1. Hf on Mo's site beside an adatom of H in free-standing monolayer 2H-MoTe2: dielectric-dependent range-separated hybrid r2SCAN (remark: the same atoms are lower as another defect; such values missed their lab check) acceptor level (-/0) above E_v 0.81 eV, acceptor level (-/0) below E_c 1.10 eV, Fermi-level position of the 0/-1 charge-state transition, with the vacuum level as zero -4.59 eV
2. diamond cubic Si [Fd-3m], N on Si's site next to interstitial O, net spin 0 μB at charge +1 and 1 μB at charge 0: DD-r2SCAN donor level (0/+) above E_v 0.16 eV, donor level (0/+) below E_c 0.98 eV
3. rhombohedral Bi₃SbTe₆ [R3̄m, #166], Si substitutional on Te (Si_Te), chemically ordered alloy, 6c position with a first shell of 3 Bi at a mean radius of 3.07 Å: HSE (remark: spin-orbit coupling matters here, and is left out; this method missed its lab check) transition level (2-/0) above E_v 0.36 eV, transition level (2-/0) below E_c 0.36 eV
4. zinc-blende CdTe, interstitial B atom (Bᵢ): DD-RSH-CAM (remark: a lower state may be missing; spin-orbit coupling matters here, and is left out; this method missed its lab check) transition level (+/3+) above E_v 0.59 eV, transition level (+/3+) below E_c 1.38 eV, transition level (-/+) above E_v 1.84 eV, transition level (-/+) below E_c 0.12 eV
5. diamond (C), Mg-S pair (Mg_C–S_C), charge-state-specific ground-state geometry: DD-r2SCAN (remark: the spin is unsure) double donor level (+/2+) above E_v 0.46 eV, pressure coefficient of ε(+2/+1) − E_V -8 meV/GPa, pressure coefficient of the depth of the (+2/+1) charge transition level below the conduction band edge 13 meV/GPa
6. Ni atom inserted into amorphous MgAl₂O₄, ground-state site in each structural model, averaged over models: r²SCAN (remark: not checked against measurements; a learned potential made the glass) double donor level (+/2+) above E_v 1.74 eV, donor level (0/+) above E_v 3.00 eV, acceptor level (-/0) above E_v 3.99 eV
7. cubic In₂O₃, Tc substitutional on In (Tc_In), In site with 6 O ligands, mean bond length 2.18 Å, net spin moment 2 μB when the charge is +2 and 3 μB when it is +1, metastable geometry at charge +2: DD-r2SCAN double donor level (+/2+) above E_v 1.11 eV, double donor level (+/2+) below E_c 2.41 eV
8. corundum (Al₂O₃), C substitutional on O (C_O): G₀W₀@r2SCAN + r2SCAN relaxation energies (remark: an unsure finite-size correction; the carriers may be the host's own; a charge may not be stable; the host's gap may be too narrow; not converged with the cell's size; not checked against measurements) transition level (4+/5+) above E_v 1.10 eV
9. 3C-SiC [F-43m], Al on Si's site next to Al on Si's site, in its lowest form at each charge: HSEsol (remark: the pair may not be bound; not checked against measurements) double acceptor level (2-/-) above E_v 0.88 eV, pressure coefficient of ε(-1/-2) − E_V 3 meV/GPa, pressure coefficient of the depth of the (-1/-2) charge transition level below the conduction band edge -5 meV/GPa
10. Ti_int inside the layer in free-standing TiS₃ monolayer: rev-vdW-DF2 (remark: a carrier spreads over the cell; the same atoms are lower as another defect; such values missed their lab check) donor level (0/+) above E_v 0.16 eV, donor level (0/+) below E_c 0.13 eV, Fermi-level position of the +1/0 charge-state transition, with the vacuum level as zero -5.41 eV
11. cuprite Cu₂O, Nb substitutional on Cu (Nb_Cu): r2SCAN with HSE06 band edges (remark: spin-orbit coupling matters here, and is left out; less sure for a partly filled d or f shell; a charge may not be stable) acceptor level (-/0) above E_v 1.80 eV, acceptor level (-/0) below E_c 0.23 eV, double acceptor level (2-/-) above E_v 1.93 eV, double acceptor level (2-/-) below E_c 0.10 eV
12. wurtzite AlN [P63mc], P on Al's site, net spin 1 μB at charge +1 and 0 μB at charge 0, in a metastable form at charge +1: HISS (remark: one charge is never the lowest (negative U); this method missed its lab check) donor level (0/+) above E_v 3.64 eV, donor level (0/+) below E_c 2.98 eV
13. monoclinic HfO₂ [P2₁/c, #14], Ti-H pair (Ti_Hf–Hᵢ), spin state with total moment 0 μB for defect charge +1 and 1 μB for defect charge 0, metastable form of the defect at charge +1: HISS (remark: this method missed its lab check) donor level (0/+) above E_v 3.45 eV, donor level (0/+) below E_c 3.13 eV
14. zeta-Nb₂O₅, Ba substitutional on Nb (Ba_Nb): DD-RSH-CAM transition level (+/3+) above E_v 1.83 eV, transition level (+/3+) below E_c 2.99 eV, donor level (0/+) above E_v 1.96 eV, donor level (0/+) below E_c 2.86 eV, acceptor level (-/0) above E_v 2.43 eV, acceptor level (-/0) below E_c 2.39 eV
15. zinc-blende SiGe [F-43m], B on Ge's site next to a vacancy of Ge, an ordered alloy, net spin 1 μB at charge 0 and 0 μB at charge -1: r²SCAN (remark: the same atoms are lower as another defect; the spin is unsure; this method missed its lab check) acceptor level (-/0) above E_v 0.23 eV, acceptor level (-/0) below E_c 0.55 eV
16. luzonite Ga₀.₇₅Al₀.₂₅As, interstitial Mg atom (Mgᵢ), atomically ordered alloy: HSE (remark: a lower state may be missing; the guest may have taken a host atom's site; this method missed its lab check) transition level (0/2+) above E_v 1.17 eV, transition level (0/2+) below E_c 0.50 eV
17. zinc-blende InP [F4̄3m, #216], C-vacancy pair (C_P–V_P), charge-state-specific ground-state geometry: r²SCAN transition level (0/2+) above E_v 0.16 eV, pressure coefficient of ε(+2/0) − E_V -105 meV/GPa, pressure coefficient of the depth of the (+2/0) charge transition level below the conduction band edge 191 meV/GPa
18. YAG (Y₃Al₅O₁₂), Nb substitutional on Al (Nb_Al), substitutional site 16a, coordination number 6 with O ligands, mean bond length at the site 1.92 Å: HSE (remark: less sure for a partly filled d or f shell; a charge may not be stable; the carriers may be the host's own; the host's gap may be too narrow) double acceptor level (2-/-) above E_v 6.21 eV, double acceptor level (2-/-) below E_c 0.07 eV
19. α-quartz SiO₂, Al-Ga pair (Al_Si–Ga_Si), charge-state-specific ground-state geometry: HSE (remark: the pair may not be bound; not checked against measurements) double acceptor level (2-/-) above E_v 3.38 eV, pressure coefficient of ε(-1/-2) − E_V -18 meV/GPa, pressure coefficient of the depth of the (-1/-2) charge transition level below the conduction band edge 123 meV/GPa
20. wurtzite GaN, Sn-vacancy pair (Sn_Ga–V_Ga), charge-state-specific ground-state geometry: r²SCAN (remark: not checked against measurements) acceptor level (-/0) above E_v 1.07 eV, pressure coefficient of ε(0/-1) − E_V -2 meV/GPa, pressure coefficient of the depth of the (0/-1) charge transition level below the conduction band edge 37 meV/GPa
21. cubic ordered Ga₀.₈₇₅Al₀.₁₂₅As [F4̄3m, #216], C substitutional on Al (C_Al), atomically ordered alloy: HSE (remark: spin-orbit coupling matters here, and is left out; a charge may not be stable; this method missed its lab check) donor level (0/+) above E_v 1.18 eV, donor level (0/+) below E_c 0.30 eV, acceptor level (-/0) above E_v 1.30 eV, acceptor level (-/0) below E_c 0.19 eV
22. CH group replacing one S atom in a suspended 1T-PtS₂ monolayer: r2SCAN+rVV10+SOC (remark: such values missed their lab check) donor level (0/+) above E_v -0.14 eV, donor level (0/+) below E_c 2.16 eV, Fermi-level position of the +1/0 charge-state transition, with the vacuum level as zero -6.74 eV, acceptor level (-/0) above E_v 0.86 eV, acceptor level (-/0) below E_c 1.15 eV, Fermi-level position of the 0/-1 charge-state transition, with the vacuum level as zero -5.74 eV
23. cubic Sc2O3 [Ia-3], N on O's site next to N on O's site, in its lowest form at each charge: DD-r2SCAN (remark: not checked against measurements) triple donor level (2+/3+) above E_v 2.08 eV, pressure coefficient of ε(+3/+2) − E_V -32 meV/GPa, pressure coefficient of the depth of the (+3/+2) charge transition level below the conduction band edge 40 meV/GPa
24. interstitial Co atom in a-SiOₓ (x = 1.5), ground-state site in each structural model, averaged over models: PBEsol on r2SCAN geometries (remark: not checked against measurements; the glass is a bond-switching model; this method may prefer other sites) donor level (0/+) above E_v 0.69 eV